DFT results

Within r²SCAN, the (100) surface of TiTaC$_{2}$ [No. 123] (terminated by half a plane of TaC over TiC) is found to have an azimuthally averaged tensile surface stress of 1.0 N/m.

N on O's site in Ag6Mo10O33 [P-1] (site 2i at 0.19 0.18 0.52, in equilibrium with the phases into which the crystal would decompose) was studied in r2SCAN with HSE06 band edges, where its formation energy with the Fermi level at midgap equals 3.72 eV.

Within r²SCAN, the (010) surface of Na$_{2}$S$_{2}$O$_{7}$ [No. 2] (terminated by O over O and Na) is found to have a height of occupied surface states above the valence-band maximum (VBM) of 0.30 eV and an azimuthally averaged tensile surface stress of 0.3 N/m.

The (010) surface of BiInO$_{4}$ [No. 13] (terminated by 2 O over In) was studied in r²SCAN, where its azimuthally averaged tensile surface stress equals 1.9 N/m.

Within r2SCAN+rVV10, the (101) surface of Y$_{6}$RhTe$_{2}$ [No. 62] (terminated by Y over half a plane of Y, Rh, Y, Te and Y) is found to have an azimuthally averaged tensile surface stress of 0.5 N/m.

Within r2SCAN+rVV10, the (11-1) surface of Rb3BP2 [C2/c] (ending in Rb over P) is found to have a γ$_{surf}$ of 0.29 J m⁻².

Fluorine substituting for selenium in GeSeS [No. 14] was studied in r2SCAN+rVV10 with HSE06 band edges, where its E(+/0) - E$_{VBM}$ equals 1.14 eV, its E$_{CBM}$ - E(+/0) equals 1.47 eV, its E(0/−) - E$_{VBM}$ equals 1.36 eV and its E$_{CBM}$ - E(0/−) equals 1.25 eV.

Within r²SCAN, the (110) surface of La$_{3}$Si$_{2}$ [No. 127] (terminated by 2 La over La and, on the other side, terminated by La over Si) is found to have a mean specific surface energy of 1.02 J m⁻² and a half the trace of the mean surface stress tensor (tensile positive) of 1.2 N/m.

H vacancy in K2(OH)Br [P21/m] was studied in r2SCAN with HSE06 band edges (remark: further charges may be stable), where its E(0/−) - E$_{VBM}$ equals 3.45 eV and its E$_{CBM}$ - E(0/−) equals 1.73 eV.

Within r²SCAN, the vacancy-boron pair ($\mathrm{V_{Be}}$–$\mathrm{B_{Be}}$) in wurtzite BeO [No. 186] is found to have a binding energy of the complex for ($\mathrm{B_{Be}}$–$\mathrm{V_{Be}}$)$^{2+}$ formed from $\mathrm{B_{Be}}^{+}$ + $\mathrm{V_{Be}}^{+}$ (positive if bound) of -0.39 eV, a binding energy of the complex for ($\mathrm{B_{Be}}$–$\mathrm{V_{Be}}$)$^{+}$ formed from $\mathrm{B_{Be}}^{+}$ + $\mathrm{V_{Be}}^{0}$ (positive if bound) of 0.53 eV, a binding energy of the complex for ($\mathrm{B_{Be}}$–$\mathrm{V_{Be}}$)$^{0}$ formed from $\mathrm{B_{Be}}^{+}$ + $\mathrm{V_{Be}}^{-}$ (positive if bound) of 1.07 eV, a binding energy of the complex for ($\mathrm{B_{Be}}$–$\mathrm{V_{Be}}$)$^{-}$ formed from $\mathrm{B_{Be}}^{+}$ + $\mathrm{V_{Be}}^{2-}$ (positive if bound) of 1.65 eV and a binding energy of the complex for ($\mathrm{B_{Be}}$–$\mathrm{V_{Be}}$)$^{3-}$ formed from $\mathrm{B_{Be}}^{-}$ + $\mathrm{V_{Be}}^{2-}$ (positive if bound) of -0.16 eV.

Within r2SCAN with HSE06 band edges, calcium substituting for sodium in NaPO$_{3}$ [No. 2] (site 2i at 0.42 0.74 0.7, in the growth that favours it most) (remark: further charges may be stable) is found to have a formation energy with the Fermi level at midgap of 0.42 eV.

Within r²SCAN, the (10$\bar{1}$1) surface of Ta$_{4}$AlGeC$_{2}$ [No. 187] (terminated by Ta over C) is found to have a WF of 3.89 eV.

Within r2SCAN+rVV10, In$_{2}$MoO$_{4}$(TeO$_{3}$)$_{2}$ [No. 14] is found to have an energy above the convex hull of 0.0 meV/atom, an E$_{coh}$ of 4.67 eV atom⁻¹, a density of 6.12 g cm⁻³ and an E$_{form}$ (SOC) of -1.672 eV atom⁻¹.

A scandium-on-copper antisite in CuScHfSe$_{4}$ [No. 74] was studied in r2SCAN with HSE06 band edges (remark: further charges may be stable), where its E(2+/+) - E$_{VBM}$ equals 0.57 eV, its E$_{CBM}$ - E(2+/+) equals 0.02 eV, its E(+/0) - E$_{VBM}$ equals 0.58 eV and its E$_{CBM}$ - E(+/0) equals 0.01 eV.

Within HSE06, the (001) surface of BaUTiO$_{6}$ [No. 14] (terminated by O over TiO, from the bulk band edges) is found to have an E$_{vac}$ − E$_{VBM}$ of 7.13 eV.

The (001) surface of stannite-type Cu$_{2}$FeGeS$_{4}$ (terminated by half a plane of Cu over 2 S) was studied in r²SCAN, where its on-site magnetic moment μ of the outermost Fe atoms equals 3.25 μ_B.